formula, case, theory, remark, result
melt-quenched amorphous InGaZnO4 (quench rate 270 K/ps), "Ga atom (bonded to 4 O; 3.54 Å from the defect) at an O vacancy (charge +2; the missing O was bonded to 2 In and 1 Ga; nearest metals Ga at 1.9 Å, In at 2.4 Å, In at 2.6 Å, Ga at 3.5 Å and Ga at 3.5 Å)", HSE06 on r²SCAN geometries, such values missed their lab check; a learned potential made the glass, C_Q(⁷¹Ga) 12.8 MHz
non-crystalline Ga2O3, "Ga atom (bonded to 4 O at 1.83 to 1.91 Å), defect-free, quenched sample 2", r²SCAN with semicore states, such values missed their lab check; a learned potential made the glass, C_Q(⁷¹Ga) 17.2 MHz
a-InGaZnO (In:Ga:Zn = 1:3:2), "Ga atom (bonded to 4 O at 1.81 to 1.91 Å) (the higher in coupling of 2 such), defect-free, quenched sample 5", HSE06 on r²SCAN geometries, "such values missed their lab check; a learned potential made the glass; the sign means little, as η is near 1", C_Q(⁷¹Ga) 13.5 MHz
amorphous Ga-Zn-O with Ga:Zn = 5:1, "Ga atom (bonded to 4 O; 3.69 Å from the defect) at an O vacancy holding two H (charge 0; as two H on metals; the missing O was bonded to 3 Ga; nearest metals Ga at 1.6 Å, Ga at 2.0 Å, Ga at 2.1 Å, Ga at 3.5 Å and Ga at 3.5 Å)", r2SCAN, such values missed their lab check; a learned potential made the glass, C_Q(⁷¹Ga) 27.5 MHz; ηQ 0.35